- Mg2NiAg intermetallic (Fm-3m, #225): GGA-PBEsol c44 59.94 GPa, νH 0.332, polycrystalline longitudinal elastic wave velocity vl 4.694 km/s, polycrystalline shear wave velocity 2.353 km/s, elastic Debye temperature θD 313.8 K
- Ac2NOCl (P3m1, #156): SevenNet-l3i5 (machine-learned potential) c44 5.74 GPa, νH 0.339, polycrystalline longitudinal elastic wave velocity vl 2.755 km/s, polycrystalline shear wave velocity 1.361 km/s, elastic Debye temperature θD 158.3 K
- SbSeCl (P63mc, #186): MACE-MPA-0+D3(BJ) (machine-learned potential) c44 5.92 GPa, νH 0.304
- Ti2Fe2Rh2GaAl (P-4m2, #115): GGA-PBEsol c44 119.7 GPa, νH 0.272, polycrystalline longitudinal elastic wave velocity vl 6.713 km/s, polycrystalline shear wave velocity 3.759 km/s, elastic Debye temperature θD 532.2 K
- Nb3Ru4Ni (I4/mmm): PET-OMat-S (machine-learned potential) c44 89.23 GPa, νH 0.365, polycrystalline longitudinal elastic wave velocity vl 5.537 km/s, polycrystalline shear wave velocity 2.551 km/s, elastic Debye temperature θD 344.9 K
- B2 VRu, started as CsCl type: GGA-PBEsol c44 108.0 GPa, νH 0.360, polycrystalline longitudinal elastic wave velocity vl 6.360 km/s, polycrystalline shear wave velocity 2.970 km/s, elastic Debye temperature θD 422.2 K
- Ne (P63/mmc, #194), at 1.5 GPa: PET-OMat-S+D3(BJ) (machine-learned potential) (remark: doubtful: it relaxed to a cell whose proportions differ from the given one's by over 8%) c44 12.33 GPa, νH 0.278
- MoAu8 intermetallic (I4/mmm, #139): SevenNet-0 (machine-learned potential) c44 18.78 GPa, νH 0.460, polycrystalline longitudinal elastic wave velocity vl 2.987 km/s, polycrystalline shear wave velocity 0.809 km/s, elastic Debye temperature θD 105.8 K
- cadmium manganese germanide (CdMnGe) (P4/nmm, #129): MACE-MPA-0 (machine-learned potential) c44 11.31 GPa, highest phonon frequency at q = 0 for the cell used in the calculation 208.7 cm⁻¹, νH 0.358, polycrystalline longitudinal elastic wave velocity vl 3.372 km/s, polycrystalline shear wave velocity 1.586 km/s, elastic Debye temperature θD 204.6 K
- Co4Sb4SeS3 (R3): SevenNet-0 (machine-learned potential) c44 38.49 GPa, νH 0.339, polycrystalline longitudinal elastic wave velocity vl 4.617 km/s, polycrystalline shear wave velocity 2.281 km/s, elastic Debye temperature θD 296.0 K
- TaMoCo6 intermetallic (I4mm, #107): SevenNet-0 (machine-learned potential) c44 86.70 GPa, νH 0.386, polycrystalline longitudinal elastic wave velocity vl 5.422 km/s, polycrystalline shear wave velocity 2.333 km/s, elastic Debye temperature θD 343.8 K
- IrNi3Cu2 (P-3m1): PET-OMat-S (machine-learned potential) c44 64.65 GPa, νH 0.320, polycrystalline longitudinal elastic wave velocity vl 5.097 km/s, polycrystalline shear wave velocity 2.623 km/s, elastic Debye temperature θD 384.2 K
- BaAuZn2Pb (I4mm): MACE-MPA-0 (machine-learned potential) c44 15.30 GPa, νH 0.363, polycrystalline longitudinal elastic wave velocity vl 2.556 km/s, polycrystalline shear wave velocity 1.184 km/s, elastic Debye temperature θD 133.8 K
- FeNi9Cu2 intermetallic (P4/mmm, #123): PET-OMat-S (machine-learned potential) c44 124.4 GPa, νH 0.303, polycrystalline longitudinal elastic wave velocity vl 5.806 km/s, polycrystalline shear wave velocity 3.088 km/s, elastic Debye temperature θD 462.3 K
- hafnium molybdenum germanide (Hf2MoGe2) (P4/mbm, #127): PET-OMat-S (machine-learned potential) c44 112.3 GPa, νH 0.246, polycrystalline longitudinal elastic wave velocity vl 5.012 km/s, polycrystalline shear wave velocity 2.907 km/s, elastic Debye temperature θD 369.4 K
- TiTa4Fe5 intermetallic (P4/mmm, #123): PET-OMat-S (machine-learned potential) c44 62.93 GPa, νH 0.354, polycrystalline longitudinal elastic wave velocity vl 4.789 km/s, polycrystalline shear wave velocity 2.277 km/s, elastic Debye temperature θD 315.7 K
- Co4ZnGa3 intermetallic (P4/mmm, #123): PET-OMat-S (machine-learned potential) c44 109.2 GPa, νH 0.301, polycrystalline longitudinal elastic wave velocity vl 5.557 km/s, polycrystalline shear wave velocity 2.966 km/s, elastic Debye temperature θD 431.7 K
- CsSrBi intermetallic (P4/nmm, #129): PET-OMat-S (machine-learned potential) c44 4.14 GPa, νH 0.285, polycrystalline longitudinal elastic wave velocity vl 2.147 km/s, polycrystalline shear wave velocity 1.177 km/s, elastic Debye temperature θD 104.9 K
- Pt8Al intermetallic (I4/mmm, #139): MEAM (force field) c44 83.02 GPa, νH 0.386, polycrystalline longitudinal elastic wave velocity vl 4.362 km/s, polycrystalline shear wave velocity 1.881 km/s, elastic Debye temperature θD 257.7 K
- In13C2 (R-3m): PET-OMat-S (machine-learned potential) c44 16.59 GPa, νH 0.289, polycrystalline longitudinal elastic wave velocity vl 3.263 km/s, polycrystalline shear wave velocity 1.777 km/s, elastic Debye temperature θD 190.2 K
- manganese cobalt tin silicide (Mn4Co2SnSi) (P-4m2, #115): PET-OMat-S (machine-learned potential) c44 125.4 GPa, νH 0.309, polycrystalline longitudinal elastic wave velocity vl 6.128 km/s, polycrystalline shear wave velocity 3.224 km/s, elastic Debye temperature θD 465.2 K
- Fe2CoNi9 intermetallic (P4/mmm, #123): MEAM (force field) c44 113.8 GPa, νH 0.288, polycrystalline longitudinal elastic wave velocity vl 5.995 km/s, polycrystalline shear wave velocity 3.271 km/s, elastic Debye temperature θD 486.2 K
- rubidium lead arsenide (RbPbAs) (P63mc, #186): PET-MAD-S 1.6+D3(BJ) (machine-learned potential) c44 18.16 GPa, νH 0.260, polycrystalline longitudinal elastic wave velocity vl 2.709 km/s, polycrystalline shear wave velocity 1.543 km/s, elastic Debye temperature θD 156.9 K
- Sr4Ir4Ga2SiGe (I4mm, #107): PET-OMat-S (machine-learned potential) c44 24.15 GPa, νH 0.189, polycrystalline longitudinal elastic wave velocity vl 3.250 km/s, polycrystalline shear wave velocity 2.012 km/s, elastic Debye temperature θD 229.7 K
- strontium nickel palladium silicide (SrNiPdSi) (R3m, #160): SevenNet-l3i5 (machine-learned potential) c44 19.40 GPa, νH 0.329, polycrystalline longitudinal elastic wave velocity vl 4.360 km/s, polycrystalline shear wave velocity 2.201 km/s, elastic Debye temperature θD 270.2 K
- cadmium telluride (CdTe) (P6422, #181): vdW-DF2 c44 13.04 GPa, νH 0.318, polycrystalline longitudinal elastic wave velocity vl 2.959 km/s, polycrystalline shear wave velocity 1.530 km/s, elastic Debye temperature θD 154.9 K; vs measured: CdTe (cubic, F-43m): Debye temperature 160 K; CdTe (zincblende, F-43m): Poisson's ratio 0.41, longitudinal speed of sound 3.35 km/s, transverse speed of sound 1.7 km/s (300 K)
- Ag2ZnSiO4 (I-4): SevenNet-0 (machine-learned potential) c44 13.05 GPa, νH 0.430, polycrystalline longitudinal elastic wave velocity vl 4.557 km/s, polycrystalline shear wave velocity 1.599 km/s, elastic Debye temperature θD 227.4 K
- Ni2Cu4Al intermetallic (R3m, #160): EAM (force field) c44 28.06 GPa, νH 0.326, polycrystalline longitudinal elastic wave velocity vl 4.383 km/s, polycrystalline shear wave velocity 2.229 km/s, elastic Debye temperature θD 323.6 K
- Ta7W (R-3m): SevenNet-l3i5 (machine-learned potential) c44 33.72 GPa, νH 0.441, polycrystalline longitudinal elastic wave velocity vl 3.814 km/s, polycrystalline shear wave velocity 1.238 km/s, elastic Debye temperature θD 159.9 K
- Hf3ZrCN2 (R3m, #160): PET-OMAD-S (machine-learned potential) c44 80.94 GPa, νH 0.265, polycrystalline longitudinal elastic wave velocity vl 5.245 km/s, polycrystalline shear wave velocity 2.965 km/s, elastic Debye temperature θD 412.9 K
- CoPt2Pd5 intermetallic (I4/mmm, #139): EAM (force field) c44 89.86 GPa, νH 0.374, polycrystalline longitudinal elastic wave velocity vl 4.763 km/s, polycrystalline shear wave velocity 2.139 km/s, elastic Debye temperature θD 295.8 K
- cobalt nickel molybdenum oxide (Co2NiMoO6) (R3, #146): SevenNet-0 (machine-learned potential) c44 43.59 GPa, νH 0.359, polycrystalline longitudinal elastic wave velocity vl 5.896 km/s, polycrystalline shear wave velocity 2.765 km/s, elastic Debye temperature θD 419.5 K